Computed values

ZrNb2Al2 (P4/mbm) / DFT (r2SCAN) / N(E) within ~0.2 eV of EF: 0.610 states/eV per atom
hexagonal YSi2, +1.2% shear strain between [0001] and [1-100] / DFT-PBEsol / N(E) within ~0.2 eV of EF: 0.578 states/eV per atom / average Fermi velocity: 6.967 10⁵ m/s / energy relative to the unstrained structure: 0.396 meV per atom / tangential stress: 0.596 GPa
ordered RuCuZn1.5Cd0.5 (Fmmm), -1% biaxial strain in the (001) plane / AM05 / N(E) within ~0.2 eV of EF: 0.385 states/eV per atom / energy relative to the unstrained structure: 2.713 meV per atom / average of the two in-plane principal stresses (tension taken as positive): -3.533 GPa
CrCoPd2 (P4/mmm) / MS-PBEl / N(E) within ~0.2 eV of EF: 0.875 states/eV per atom / average Fermi velocity: 3.684 10⁵ m/s / spin polarization near the Fermi level: 21.51 % / largest local magnetic moment (spin contribution): 3.141 Bohr magnetons